## Ca2AlGaO5 (space group P1)
DFT-PBEsol results
formation energy referenced to the Ima2 phases of Ca2Ga2O5 and Ca2Al2O5: 1.792 meV atom⁻¹

## ordered Ca2Al1.5Ga0.5O5 (space group Cm)
DFT (r2SCAN) results
formation energy referenced to the Ima2 phases of Ca2Ga2O5 and Ca2Al2O5: -0.556 meV atom⁻¹

## ordered Ca2Al0.5Ga1.5O5 (space group C2)
DFT-PBEsol results
formation energy referenced to the Ima2 phases of Ca2Ga2O5 and Ca2Al2O5: -6.560 meV atom⁻¹